DFT results

* Ge$_2$VO$_6$ (P4$_2$/mnm, tetragonal), temperature: 300: Boltzmann equation in r2SCAN+U (remark: without scattering by spins) isotropically averaged lattice contribution to the thermal conductivity at 300 K (DFT+U, r2SCAN functional) 27.0 W/m-K, minimum over directions of the lattice thermal conductivity κ$_l$ at 300 K from Boltzmann transport using r2SCAN with a Hubbard U correction 23.91 W/m-K, ratio of κ$_{ph}$ along the most conductive direction to that along the least conductive (300 K, Boltzmann equation, r²SCAN+U) 1.38
* V$_3$(BO$_3$)$_2$ (Pnnm, orthorhombic), temperature: 300: Boltzmann equation in r2SCAN+U (remark: without scattering by spins) isotropically averaged lattice contribution to the thermal conductivity at 300 K (DFT+U, r2SCAN functional) 16.9 W/m-K, minimum over directions of the lattice thermal conductivity κ$_l$ at 300 K from Boltzmann transport using r2SCAN with a Hubbard U correction 15.14 W/m-K, ratio of κ$_{ph}$ along the most conductive direction to that along the least conductive (300 K, Boltzmann equation, r²SCAN+U) 1.24
* CuBe$_2$CrO$_4$ (P-3m1, trigonal), temperature: 300: Boltzmann equation in r2SCAN+U (remark: without scattering by spins) isotropically averaged lattice contribution to the thermal conductivity at 300 K (DFT+U, r2SCAN functional) 78.7 W/m-K, minimum over directions of the lattice thermal conductivity κ$_l$ at 300 K from Boltzmann transport using r2SCAN with a Hubbard U correction 54.93 W/m-K, ratio of κ$_{ph}$ along the most conductive direction to that along the least conductive (300 K, Boltzmann equation, r²SCAN+U) 1.65
* Mo$_2$O$_3$ (molybdenum sesquioxide) (R-3c, rhombohedral), temperature: 300: Boltzmann equation in r2SCAN+U (remark: without scattering by spins) isotropically averaged lattice contribution to the thermal conductivity at 300 K (DFT+U, r2SCAN functional) 30.0 W/m-K, minimum over directions of the lattice thermal conductivity κ$_l$ at 300 K from Boltzmann transport using r2SCAN with a Hubbard U correction 24.45 W/m-K, ratio of κ$_{ph}$ along the most conductive direction to that along the least conductive (300 K, Boltzmann equation, r²SCAN+U) 1.68
* Cu$_2$Ta$_2$Nb$_2$O$_{11}$ (C2/c, monoclinic), temperature: 300: Boltzmann equation in r2SCAN+U isotropically averaged lattice contribution to the thermal conductivity at 300 K (DFT+U, r2SCAN functional) 2.55 W/m-K, mean phonon Γ/ω (r2SCAN+U, 300 K) 2.8 %, wave-like tunneling fraction of the lattice thermal conductivity at 300 K from the Boltzmann transport equation with r2SCAN+U 26.87 %
* Lu$_2$MoO$_6$ (P2/c, monoclinic), temperature: 300: Boltzmann equation in r2SCAN+U isotropically averaged lattice contribution to the thermal conductivity at 300 K (DFT+U, r2SCAN functional) 4.40 W/m-K, minimum over directions of the lattice thermal conductivity κ$_l$ at 300 K from Boltzmann transport using r2SCAN with a Hubbard U correction 3.79 W/m-K, ratio of κ$_{ph}$ along the most conductive direction to that along the least conductive (300 K, Boltzmann equation, r²SCAN+U) 1.35, mean phonon Γ/ω (r2SCAN+U, 300 K) 2.2 %, wave-like tunneling fraction of the lattice thermal conductivity at 300 K from the Boltzmann transport equation with r2SCAN+U 11.44 %
* NiPtO3 (R-3), temperature: 300: Boltzmann equation in r2SCAN+U (remark: without scattering by spins) isotropically averaged lattice contribution to the thermal conductivity at 300 K (DFT+U, r2SCAN functional) 26.3 W/m-K, minimum over directions of the lattice thermal conductivity κ$_l$ at 300 K from Boltzmann transport using r2SCAN with a Hubbard U correction 18.76 W/m-K, ratio of κ$_{ph}$ along the most conductive direction to that along the least conductive (300 K, Boltzmann equation, r²SCAN+U) 1.60
* Ca$_3$WO$_6$ (tricalcium tungstate) (R-3, rhombohedral), temperature: 300: Boltzmann equation in r2SCAN+U isotropically averaged lattice contribution to the thermal conductivity at 300 K (DFT+U, r2SCAN functional) 6.61 W/m-K, minimum over directions of the lattice thermal conductivity κ$_l$ at 300 K from Boltzmann transport using r2SCAN with a Hubbard U correction 6.26 W/m-K, ratio of κ$_{ph}$ along the most conductive direction to that along the least conductive (300 K, Boltzmann equation, r²SCAN+U) 1.08, mean phonon Γ/ω (r2SCAN+U, 300 K) 1.8 %, wave-like tunneling fraction of the lattice thermal conductivity at 300 K from the Boltzmann transport equation with r2SCAN+U 6.71 %
* TaMoO$_4$ (P2/c, monoclinic), temperature: 300: Boltzmann equation in r2SCAN+U (remark: without scattering by spins) isotropically averaged lattice contribution to the thermal conductivity at 300 K (DFT+U, r2SCAN functional) 17.93 W/m-K, minimum over directions of the lattice thermal conductivity κ$_l$ at 300 K from Boltzmann transport using r2SCAN with a Hubbard U correction 14.56 W/m-K, ratio of κ$_{ph}$ along the most conductive direction to that along the least conductive (300 K, Boltzmann equation, r²SCAN+U) 1.59
* MgMnAl$_2$O$_6$ (R3, rhombohedral), temperature: 300: Boltzmann equation in r2SCAN+U (remark: without scattering by spins) isotropically averaged lattice contribution to the thermal conductivity at 300 K (DFT+U, r2SCAN functional) 23.6 W/m-K, minimum over directions of the lattice thermal conductivity κ$_l$ at 300 K from Boltzmann transport using r2SCAN with a Hubbard U correction 22.19 W/m-K, ratio of κ$_{ph}$ along the most conductive direction to that along the least conductive (300 K, Boltzmann equation, r²SCAN+U) 1.19
* delafossite silver cobaltite (R-3m, rhombohedral), temperature: 300: Boltzmann equation in r2SCAN+U isotropically averaged lattice contribution to the thermal conductivity at 300 K (DFT+U, r2SCAN functional) 79.0 W/m-K, minimum over directions of the lattice thermal conductivity κ$_l$ at 300 K from Boltzmann transport using r2SCAN with a Hubbard U correction 41.99 W/m-K, ratio of κ$_{ph}$ along the most conductive direction to that along the least conductive (300 K, Boltzmann equation, r²SCAN+U) 2.32, mean phonon Γ/ω at 300 K (r2SCAN+U BTE) 0.40 %, wave-like tunneling fraction of the lattice thermal conductivity at 300 K from the Boltzmann transport equation with r2SCAN+U 0.08 %
* Ca$_2$WO$_5$ (P2$_1$, monoclinic), temperature: 300: Boltzmann equation in r2SCAN+U isotropically averaged lattice contribution to the thermal conductivity at 300 K (DFT+U, r2SCAN functional) 2.49 W/m-K, minimum over directions of the lattice thermal conductivity κ$_l$ at 300 K from Boltzmann transport using r2SCAN with a Hubbard U correction 2.15 W/m-K, ratio of κ$_{ph}$ along the most conductive direction to that along the least conductive (300 K, Boltzmann equation, r²SCAN+U) 1.33, mean phonon Γ/ω (r2SCAN+U, 300 K) 3.3 %, wave-like tunneling fraction of the lattice thermal conductivity at 300 K from the Boltzmann transport equation with r2SCAN+U 26.26 %
* Mg$_4$NiO$_5$ (R-3m, rhombohedral), temperature: 300: Boltzmann equation in r2SCAN+U (remark: without scattering by spins) isotropically averaged lattice contribution to the thermal conductivity at 300 K (DFT+U, r2SCAN functional) 24.0 W/m-K, minimum over directions of the lattice thermal conductivity κ$_l$ at 300 K from Boltzmann transport using r2SCAN with a Hubbard U correction 15.62 W/m-K, ratio of κ$_{ph}$ along the most conductive direction to that along the least conductive (300 K, Boltzmann equation, r²SCAN+U) 1.80
* Mn$_3$NF$_3$ (Pm-3m, cubic), temperature: 300: Boltzmann equation in r2SCAN+U (remark: without scattering by spins) isotropically averaged lattice contribution to the thermal conductivity at 300 K (DFT+U, r2SCAN functional) 6.10 W/m-K, minimum over directions of the lattice thermal conductivity κ$_l$ at 300 K from Boltzmann transport using r2SCAN with a Hubbard U correction 6.10 W/m-K, ratio of κ$_{ph}$ along the most conductive direction to that along the least conductive (300 K, Boltzmann equation, r²SCAN+U) 1.00
* Sr$_4$Mn$_3$O$_{10}$ (Cmce, orthorhombic), temperature: 300: Boltzmann equation in r2SCAN+U (remark: without scattering by spins) isotropically averaged lattice contribution to the thermal conductivity at 300 K (DFT+U, r2SCAN functional) 1.90 W/m-K, minimum over directions of the lattice thermal conductivity κ$_l$ at 300 K from Boltzmann transport using r2SCAN with a Hubbard U correction 1.27 W/m-K, ratio of κ$_{ph}$ along the most conductive direction to that along the least conductive (300 K, Boltzmann equation, r²SCAN+U) 1.93
* FeF$_4$ (iron(IV) fluoride) (C2/c, monoclinic), temperature: 300: Boltzmann equation in r2SCAN+U (remark: without scattering by spins) isotropically averaged lattice contribution to the thermal conductivity at 300 K (DFT+U, r2SCAN functional) 1.59 W/m-K, minimum over directions of the lattice thermal conductivity κ$_l$ at 300 K from Boltzmann transport using r2SCAN with a Hubbard U correction 0.88 W/m-K, ratio of κ$_{ph}$ along the most conductive direction to that along the least conductive (300 K, Boltzmann equation, r²SCAN+U) 2.37
* AlWO4 (C2/m), temperature: 300: Boltzmann equation in r2SCAN+U isotropically averaged lattice contribution to the thermal conductivity at 300 K (DFT+U, r2SCAN functional) 32.8 W/m-K, minimum over directions of the lattice thermal conductivity κ$_l$ at 300 K from Boltzmann transport using r2SCAN with a Hubbard U correction 19.20 W/m-K, ratio of κ$_{ph}$ along the most conductive direction to that along the least conductive (300 K, Boltzmann equation, r²SCAN+U) 2.32, mean phonon Γ/ω at 300 K (r2SCAN+U BTE) 0.90 %, wave-like tunneling fraction of the lattice thermal conductivity at 300 K from the Boltzmann transport equation with r2SCAN+U 1.00 %
* MnInAsO$_6$ (P312, trigonal), temperature: 300: Boltzmann equation in r2SCAN+U (remark: without scattering by spins) isotropically averaged lattice contribution to the thermal conductivity at 300 K (DFT+U, r2SCAN functional) 20.4 W/m-K, minimum over directions of the lattice thermal conductivity κ$_l$ at 300 K from Boltzmann transport using r2SCAN with a Hubbard U correction 17.47 W/m-K, ratio of κ$_{ph}$ along the most conductive direction to that along the least conductive (300 K, Boltzmann equation, r²SCAN+U) 1.25
* CuO (copper(II) oxide) (P4$_2$/mmc, tetragonal), temperature: 300: Boltzmann equation in r2SCAN+U (remark: without scattering by spins) isotropically averaged lattice contribution to the thermal conductivity at 300 K (DFT+U, r2SCAN functional) 56.6 W/m-K, minimum over directions of the lattice thermal conductivity κ$_l$ at 300 K from Boltzmann transport using r2SCAN with a Hubbard U correction 32.59 W/m-K, ratio of κ$_{ph}$ along the most conductive direction to that along the least conductive (300 K, Boltzmann equation, r²SCAN+U) 2.11; vs lab value: CuO (C2/c): thermal conductivity 13.5 W/(m K) (298 K)
* Tb$_2$CrTaO$_7$ (P4$_1$22, tetragonal), temperature: 300: Boltzmann equation in r2SCAN+U (remark: without scattering by spins) isotropically averaged lattice contribution to the thermal conductivity at 300 K (DFT+U, r2SCAN functional) 1.28 W/m-K, minimum over directions of the lattice thermal conductivity κ$_l$ at 300 K from Boltzmann transport using r2SCAN with a Hubbard U correction 1.21 W/m-K, ratio of κ$_{ph}$ along the most conductive direction to that along the least conductive (300 K, Boltzmann equation, r²SCAN+U) 1.17
* Ba$_6$Ni$_5$O$_{15}$ (R32, rhombohedral), temperature: 300: Boltzmann equation in r2SCAN+U (remark: without scattering by spins) isotropically averaged lattice contribution to the thermal conductivity at 300 K (DFT+U, r2SCAN functional) 2.15 W/m-K, minimum over directions of the lattice thermal conductivity κ$_l$ at 300 K from Boltzmann transport using r2SCAN with a Hubbard U correction 1.93 W/m-K, ratio of κ$_{ph}$ along the most conductive direction to that along the least conductive (300 K, Boltzmann equation, r²SCAN+U) 1.33